* Sc2TeSe3 in P1, (010) plane strained biaxially by -4.5%: r2SCAN+SOC energy relative to the unstrained cell 26.42 meV/atom, mean in-plane stress, positive in tension -3.884 GPa
* CsSiS3 in P-1, uniaxial strain ε = -1.5% along [100]: r2SCAN energy relative to the unstrained cell 1.613 meV/atom, uniaxial stress, positive in tension -1.199 GPa
* Z-phase TaCrN in P4/nmm, +0.5% biaxial strain in the (100) plane: MACE-MPA-0 (machine-learned potential) energy relative to the unstrained cell 0.740 meV/atom, mean in-plane stress, positive in tension 2.129 GPa
* GaAl3BP5 in R3m, (0001) plane strained biaxially by +1%: r2SCAN+rVV10 energy relative to the unstrained cell 2.377 meV/atom, mean in-plane stress, positive in tension 2.012 GPa
* CuIn3Sb2Te2 in P-4m2, -1% uniaxial strain along [100]: rev-vdW-DF2 energy relative to the unstrained cell 0.162 meV/atom, uniaxial stress, positive in tension -0.412 GPa
* CsAuZnSe2 in Cmme, under +3.38% shear between [001] and [100]: PBEsol energy relative to the unstrained cell 1.307 meV/atom, shear stress 0.443 GPa
* CdGaAlSSe3 in P1, (001) plane strained biaxially by -2%: PBEsol energy relative to the unstrained cell 2.693 meV/atom, mean in-plane stress, positive in tension -0.907 GPa
* Lu2BiAsO8 in C2, (001) plane strained biaxially by -1.2%: PET-OMat-S (machine-learned potential) energy relative to the unstrained cell 2.705 meV/atom, mean in-plane stress, positive in tension -3.006 GPa
* rutile GeO2, uniaxial strain ε = +2.4% along [110]: r2SCAN energy relative to the unstrained cell 6.866 meV/atom, uniaxial stress, positive in tension 10.02 GPa
* rock salt ZnO, under +5.4% shear between [110] and [001]: PBEsol energy relative to the unstrained cell 7.488 meV/atom, shear stress 4.570 GPa
* YZrIr2Al in I-4m2, uniaxial strain ε = +2.4% along [001]: r2SCAN+SOC (remark: doubtful) energy relative to the unstrained cell 4.840 meV/atom
* 4H-Ag in P63/mmc, (0001) plane strained biaxially by +2%: PBEsol (remark: doubtful) energy relative to the unstrained cell 7.678 meV/atom
* ZrAuAl in P63/mmc, +3% uniaxial strain along [11-20]: PET-OMAD-S (machine-learned potential) energy relative to the unstrained cell 7.465 meV/atom, uniaxial stress, positive in tension 4.407 GPa
* CaAl2Te4 in P4/nbm, +1% biaxial strain in the (001) plane, other dimensions held: SevenNet-l3i5 (machine-learned potential) energy relative to the unstrained cell 1.073 meV/atom, mean in-plane stress, positive in tension 0.523 GPa
* LuZnPO in R-3m, uniaxial strain ε = -2.4% along [1-100]: PBEsol energy relative to the unstrained cell 4.635 meV/atom, uniaxial stress, positive in tension -4.011 GPa
* HfAg5 in P4/mmm, (001) plane strained biaxially by +2%: PBEsol (remark: doubtful) energy relative to the unstrained cell 3.477 meV/atom
* Pt3SSe2Te3 in P3m1, +3% uniaxial strain along [1-100]: rVV10 energy relative to the unstrained cell 6.363 meV/atom, uniaxial stress, positive in tension 2.934 GPa
* Heusler Co2MnGa in Fm-3m, +1.6% [110] uniaxial strain, lateral dimensions fixed: MACE-MPA-0 (machine-learned potential) energy relative to the unstrained cell 3.031 meV/atom, uniaxial stress, positive in tension 5.037 GPa
* Sn3As2SeS5 in P1, +1% (010) biaxial strain, out-of-plane dimension fixed: PET-OMAD-S (machine-learned potential) energy relative to the unstrained cell 1.294 meV/atom, mean in-plane stress, positive in tension 0.811 GPa
* Rb2YScSe4 in P2/m, +1.2% uniaxial strain along [001]: PET-OMAD-S (machine-learned potential) energy relative to the unstrained cell 0.761 meV/atom, uniaxial stress, positive in tension 0.715 GPa
* Cd4SSe3 in R3m, (0001) plane strained biaxially by -1%: PET-OMat-S (machine-learned potential) energy relative to the unstrained cell 1.432 meV/atom, mean in-plane stress, positive in tension -0.816 GPa
* InGa2P3 in I-4m2, (001) plane strained biaxially by -1.5%: PBEsol energy relative to the unstrained cell 4.070 meV/atom, mean in-plane stress, positive in tension -1.882 GPa
* ZrRhBi in F-43m, (001) plane strained biaxially by +1%: PBEsol energy relative to the unstrained cell 2.943 meV/atom, mean in-plane stress, positive in tension 2.179 GPa
* trigonal Se in P3121, -3% biaxial strain in the (10-10) plane: r2SCAN+D3(BJ) energy relative to the unstrained cell 7.015 meV/atom, mean in-plane stress, positive in tension -1.326 GPa